Calculated properties

compound	space group	case	method	remark	result
gas-phase dissociation Hf(NMe2)3(SMe)⁻ → Hf(NMe2)3 + SMe⁻	-	-	ωB97M-V//ωB97X-D3(BJ)	not checked against measurements; the ion is at best metastable	energy change on dissociation at 0 K 1.96 eV
niobium disilicide (NbSi₂)	P6₂22, no. 180	dissolved Ga, rich limits set by the pure elements or spontaneous vacancies, ignoring other compounds	r²SCAN	not checked against measurements	Nb-rich equilibrium activation enthalpy of interstitial diffusion, with its most stable site as the zero of energy 4.57 eV; Si-rich equilibrium activation enthalpy of interstitial diffusion, with its most stable site as the zero of energy 3.77 eV